Compound & Method & Remark & Energy change on moving from the terrace to the foot of the step [eV] \\
\hline
single Cu adatom at a close-packed Cu(100) step with Ti occupying half of the edge sites in alternation & GGA-PBEsol & the added element's arrangement is assumed & -0.531 \\
Ir/Ir(111), single adatom at a B-type step with alternating Ir and Sn edge atoms & GGA-PBEsol & the adatom is metastable, as it's lower once it enters or rearranges the surface; the added element's arrangement is assumed & -1.170 \\
Rh/Rh(111), single adatom at a B-type step with alternating Rh and Cu edge atoms & GGA-PBEsol & the adatom is metastable, as it's lower once it enters or rearranges the surface; the added element's arrangement is assumed & -0.947 \\
a single Ag adatom at a close-packed step of Mo(110) & GGA-PBEsol & - & -0.475 \\
isolated Cu atom adsorbed at the B-type ledge of Al(111) (triangular microfacet geometry) & r2SCAN+rVV10 & - & -0.965 \\
a single Ru adatom at an A step (with a square microfacet), with Ta in every third site of its edge, of Ru(0001) & GGA-PBEsol & the added element's arrangement is assumed & -1.304 \\
single adatom of Ta at a step of type A (square microfacet) on Co(0001) & r2SCAN+rVV10 & - & -0.771 \\
isolated Cu atom adsorbed at the B-type ledge of Pt(111) (triangular microfacet geometry) & GGA-PBEsol & - & -0.660 \\